Simulation summary

| compound | space group | case | functional | remark | result |
|---|---|---|---|---|---|
| Y3PtPd2Sn3 | P-62m, No. 189 | (10-10) surface plane, 6.4-Å-thick slab | r²SCAN | - | electronic DOS in a window of about ±0.2 eV centered on the Fermi energy 0.675 states/eV per atom |
| CoPt3Ni3 | - | (010) film, about 7 Å thick (on the ordered crystal's own axes), with Au for the outermost Pt | BLYP | - | calculated energy band gap 0.0 eV |
| Ca6Au5Cu | Cmmm, No. 65 | neutral Ca_Au (site 1 of 3), 36-atom host supercell | PBEsol | - | electronic DOS in a window of about ±0.4 eV centered on the Fermi energy 0.626 states/eV per atom |
| Ti6CN2 | P42/mnm, No. 136 | - | HSE06 | - | electronic DOS in a window of about ±0.4 eV centered on the Fermi energy 0.363 states/eV per atom |
| Ti5Ta3N4 | P4mm, No. 99 | Zr_Ti (site 1 of 5), 1 out of 20 | r2SCAN+SOC | doubtful: it includes the strain energy of another functional's geometry | energy of substitution 0.7 eV |
| Rh3NiAl6 | P3m1, No. 156 | - | vdW-DF2 | doubtful: it includes the strain energy of another functional's geometry | heat of formation -0.8 eV per atom |
| Sr2Cu2ZnO2S2 | I4/mmm, No. 139 | (100) surface plane, 4.0-Å-thick slab | MS-PBEl | - | electron affinity (EA) 1.6 eV |
| Ni3GaTe2 | P63/mmc, No. 194 | ultrathin sheet, 4L | r2SCAN+rVV10 | - | work function Φ 4.4 eV |
| B6P5Sb | Cm, No. 8 | S_P (site 4 of 5), 1 out of 10 | PBEsol+D3 | - | calculated largest eigenvalue gap in the neighborhood of the Fermi level 0.290 eV; calculated energy gap between occupied and unoccupied states 0.000 eV |
| Ba4Mg3Ag | P4/mmm | (110) surface, 14.8 Å film | HISS | - | electronic DOS in a window of about ±0.2 eV centered on the Fermi energy 0.808 states/eV per atom |
| Zr4FeGa | P4/mcc, No. 124 | - | MACE-MPA-0 (machine-learned potential) | - | cell volume per atom 20 A^3/atom |
| keithconnite (Pd20Te7) | - | Zn_Pd (site 3 of 4), 1 out of 20 | PET-MAD-S 1.6 (machine-learned potential) | - | energy of substitution 0.3 eV |
| InGaAlSb3 | P3m1, No. 156 | Pb_In (site 1 of 2), 1 out of 6 | PBEsol | doubtful | energy of substitution 0.9 eV |
| HfTa2TiSe8 | - | ultrathin sheet | HISS | doubtful: the cell's symmetry or starting geometry may have kept it from a lower structure | electronic DOS in a window of about ±0.4 eV centered on the Fermi energy 0.295 states/eV per atom |
| Ti3Rh4Au | R-3m, No. 166 | (10-10) surface plane, 3.8-Å-thick slab | WC | doubtful: it includes the strain energy of another functional's geometry | γ_surf 2.4 J/m² |
| LaRhSiN | P4/nmm | neutral La vacancy, 32-atom cell | PBEsol | - | electronic DOS in a window of about ±0.4 eV centered on the Fermi energy 0.343 states/eV per atom |
| La2Rh3AlSi4 | P-4m2, No. 115 | neutral V_Rh (5-fold site), 30-atom supercell, elemental reference states | TM | doubtful: it includes the strain energy of another functional's geometry | E_f 2.3 eV |
| TaMoS2Se2 | Pmc21, No. 26 | ultrathin sheet, 4L | optB88-vdW | doubtful | work function Φ 5.9 eV |
| Co5Ga4Ge | P4/mmm | (101) surface, 11.1 Å film | r²SCAN | - | magnetic moment per atom 0.4 μ_B/atom |
| rock-salt BaO | - | Ge_O, 1 out of 27 | r²SCAN | - | cell spin magnetic moment 2 Bohr magnetons |
| Ni3Ga2Al | P-3m1, No. 164 | Zn_Ga, 1 out of 12 | AM05 | doubtful: it includes the strain energy of another functional's geometry | energy of substitution 0.3 eV |
| SnHgS2 | P-1, No. 2 | (100) surface plane, 11.2-Å-thick slab | HISS | doubtful: it includes the strain energy of another functional's geometry | γ_surf 0.2 J/m² |
| BaMn2Ge2 | I4/mmm | (100) surface, 4.0 Å film | r²SCAN | - | work function Φ 3.0 eV |
| orthorhombic RuB2 | - | (100) surface plane, 10.0-Å-thick slab | PBEsol | - | γ_surf 2.9 J/m² |